DFT results

When a neutral H interstitial in NaBaGaF6 in P312 (27-atom cell) is calculated with r²SCAN, the total spin magnetic moment of the cell is 1 Bohr magnetons.
When neutral Vac$_\text{Zn}$ (site 4 of 4) in ordered ZnS$_{0.75}$Te$_{0.25}$ in R3m, no. 160 (32 atoms per supercell) is calculated with SCAN+rVV10 (remark: doubtful), the total spin magnetic moment of the cell is 0.229 Bohr magnetons and the highest spin moment of any atom is 0.080 Bohr magnetons.
When neutral Vac$_\text{Zn}$ (site 2 of 2) in MgCdZn$_4$O$_6$ in P3, no. 143 (36 atoms per supercell) is calculated with GGA-PBEsol (remark: doubtful: the moment doesn't fit the electron count, so bands are partly filled on this k-mesh), the total spin magnetic moment of the cell is 1.877 Bohr magnetons and the highest spin moment of any atom is 0.260 Bohr magnetons.
We ran WC on Sb$_\text{Te}$ in Mg$_3$Se$_2$Te in Cc, no. 9 (substituted fraction x = 1/8) and found that its total spin magnetic moment of the cell is 1 Bohr magnetons and its highest spin moment of any atom is 0.237 Bohr magnetons.
We ran r²SCAN on O$_\text{F}$ (next to 1 Al) in Na$_2$MgAlF$_7$ weberite (substituted fraction x = 1/28) and found that its total spin magnetic moment of the cell is 1 Bohr magnetons and its highest spin moment of any atom is 0.814 Bohr magnetons.
We ran GGA-PBEsol on neutral Vac$_\text{La}$ in lanthanum lutetium oxide in R$\bar{3}$, no. 148 (30 atoms per supercell) (remark: doubtful: the moment doesn't fit the electron count, so bands are partly filled on this k-mesh) and found that its total spin magnetic moment of the cell is 2.7 Bohr magnetons and its highest spin moment of any atom is 0.319 Bohr magnetons.
When O$_\text{F}$ in cesium hexafluoroiodate(V) in R$\bar{3}$, no. 148 (substituted fraction x = 1/18) is calculated with GGA-PBEsol, the total spin magnetic moment of the cell is 1 Bohr magnetons and the highest spin moment of any atom is 0.209 Bohr magnetons.
When Co substituting for Mn in MnPS3 in C2/m (1 in 6) is calculated with rev-vdW-DF2, the total spin magnetic moment of the cell is 2 Bohr magnetons and the highest spin moment of any atom is 4.136 Bohr magnetons.